cubic VNi7 (space group Fm-3m), +2% (001) biaxial strain
functional: DFT (r2SCAN)
remark: doubtful
total magnetic moment per atom: 0.3 μ_B/atom

rhombohedral AgCu2Bi4 (space group R-3m)
functional: DFT (r2SCAN)
volume: 25 Å³ per atom

tetragonal Ir4Hg3Si (space group I4/mmm)
functional: r2SCAN+SOC
N(E) within ~0.2 eV of EF: 0.603 states/eV per atom

orthorhombic InAl5P6 (space group C222), -2.25% (001) biaxial strain
functional: HSE06@PBE
computed energy band gap: 2.1 eV